Computed values

Ca2HfSnO6 (space group C2/m)
functional: r2SCAN
effective mass of electrons: 0.55 mₑ

Ga2TiO5 (space group C2/c, #15), ε_[010] = +0.8%, uniaxial
functional: optB88-vdW
effective mass of electrons: 1.18 mₑ

MgMnO2 (space group Cm)
functional: PBE
effective mass of electrons: 0.33 mₑ

BaPbZr2O6 (space group Pmm2), +2% biaxial strain in the (001) plane
functional: r2SCAN
remark: doubtful
effective mass of electrons: 0.77 mₑ

PbTiO4 (space group Cmmm, #65), (001) in-plane biaxial strain of +2.4%
functional: GLLB-SC
effective mass of electrons: 0.34 mₑ

alpha-MoO3, under +5.4% shear between [010] and [100]
functional: LDA
effective mass of electrons: 0.73 mₑ

marcasite FeS2 (space group Pnnm), +1.5% biaxial strain in the (001) plane
functional: WC
effective mass of electrons: 1.50 mₑ

Al7PAs6 (space group R3m, #160)
functional: PBE
effective mass of electrons: 0.33 mₑ

BaTiO3 (space group Amm2, #38)
functional: PBEsol
effective mass of electrons: 0.70 mₑ
measured: BaTiO3 (phase not stated): electron mass 10 m_e (smallest effective mass, slightly oxygen-deficient)

GaTe, 2D form
functional: PBEsol
effective mass of electrons: 0.30 mₑ

Li2TaNbO6 (space group C2/m)
functional: PBEsol
remark: doubtful
effective mass of electrons: 3.48 mₑ

brookite TiO2 (space group Pbca, #61), ε_[001] = -2%, uniaxial
functional: GFN1-xTB (tight binding)
remark: doubtful
effective mass of electrons: 2.79 mₑ
measured: unstrained TiO2 (anatase, I41/amd): electron mass 1 m_e (smallest effective mass, slightly oxygen-deficient)

Sn2SSe (space group Pmn2_1, #31), (010) in-plane biaxial strain of +1.5%
functional: rev-vdW-DF2
effective mass of electrons: 0.20 mₑ

Bi2S3, sheet, +1% biaxial strain in its plane
functional: r2SCAN
effective mass of electrons: 0.24 mₑ

YSc2N3 (space group C2/m), C2/m order with 50% unlike pairs
functional: r2SCAN
remark: doubtful
effective mass of electrons: 0.24 mₑ

Rb4ZrSe4 (space group P-43m, #215), (110) in-plane biaxial strain of -2%
functional: PBEsol
remark: doubtful
effective mass of electrons: 1.02 mₑ

K2BaGeO4 (space group I-4, #82), pressurized to 12 GPa
functional: WC
effective mass of electrons: 0.42 mₑ

In5Al3N8 (space group C2/m, #12), (010) in-plane biaxial strain of +0.5%
functional: r2SCAN
effective mass of electrons: 0.17 mₑ

cubic perovskite CsCaF3 (space group Pm-3m)
functional: PBE
effective mass of electrons: 0.45 mₑ

MgCdGe2O6 (space group R3, #146)
functional: LDA
effective mass of electrons: 0.27 mₑ

MgCdCu4Si2Se8 (space group Pm, #6), (001) in-plane biaxial strain of +1%
functional: PBEsol
effective mass of electrons: 0.09 mₑ

K5CuS3 (space group P-62m, #189)
functional: PBE
effective mass of electrons: 0.29 mₑ

WMoO6 (space group Imma, #74)
functional: r2SCAN
remark: doubtful
effective mass of electrons: 0.26 mₑ

YLuSi2O7 (space group C2/m, #12), (100) in-plane biaxial strain of -0.5%
functional: r2SCAN
effective mass of electrons: 0.51 mₑ

Ag3PS3 (space group R3c, #161)
functional: PBE
effective mass of electrons: 0.48 mₑ

Mo4Se3S5 (space group Cm, #8)
functional: GFN1-xTB (tight binding)
remark: doubtful: it relaxed to a cell whose proportions differ from the given one's by over 8%
effective mass of electrons: 0.88 mₑ

monoclinic Na2CO3
functional: PBEsol
effective mass of electrons: 0.61 mₑ

PbSi2C3 (space group Imm2, #44), ε_[010] = +1.6%, uniaxial
functional: mBJ
effective mass of electrons: 0.33 mₑ

OsSb2 (space group Pnnm, #58), ε_[100] = -1%, uniaxial
functional: r2SCAN
effective mass of electrons: 0.70 mₑ

rock-salt CaS (space group Fm-3m), -0.75% biaxial strain in the (001) plane
functional: WC
remark: doubtful
effective mass of electrons: 0.41 mₑ

Mo2S3Se, 2D form, isotropic in-plane strain of +2%
functional: GFN1-xTB (tight binding)
effective mass of electrons: 0.53 mₑ

Sr2TiMnO6 (space group Fm-3m, #225), under +5.4% shear between [001] and [110]
functional: LDA
remark: doubtful: the result may have an error that comes from the set-up or the analysis
effective mass of electrons: 0.48 mₑ